{"formula": "cubic Y₂O₃", "sg": "Ia3̄", "case": "Cᵢ migration, path: the lowest for long-range travel along one line, charge -2", "xc": "r²SCAN", "remark": "a rival form or path lies close; not checked against measurements", "migration barrier at a hydrostatic volume change of -1.5% [eV]": 1.483, "migration barrier at a hydrostatic volume change of +1.5% [eV]": 1.539, "migration barrier at -1% strain under uniaxial stress along [110] in the most favourable orientation [eV]": 1.468, "migration barrier at +1% strain under uniaxial stress along [110] in the most favourable orientation [eV]": 1.518}